Calculated properties

fluorine-terminated m-HfO2(001) with a bridging F density of 7.6 nm⁻², F atom (in F3Si; bonded to Si, and to Hf of the surface) of reacted SiF4 (split into F3Si (on Hf and O) and F (on Hf)), 0.95 nm⁻² coverage
functional: r²SCAN on r²SCAN+rVV10 geometries
remark: one of several forms of this termination; the surface is metastable, as it has a lower form; other products may be lower
ground-state QTAIM charge of F: -0.83 e
atoms-in-molecules (AIM) charge on F with the core vacancy present and its charge counted: -0.03 e
Bader electron gain ΔN of the adsorbate in response to core ionization (overestimates the transferred charge): 0.14

hexagonal lanthanum(III) oxide, F–N defect pair (F_{O}–N_{O}), charge 0, on the O site with 6 La at 2.73 Å and the O site with 4 La at 2.37 to 2.45 Å, atom: F with 6 La at 2.75 to 2.87 Å, 5 O at 3.03 to 3.08 Å and 1 N at 3.18 Å, part of the defect
functional: r2SCAN
F Bader charge q (ground state): -0.86 e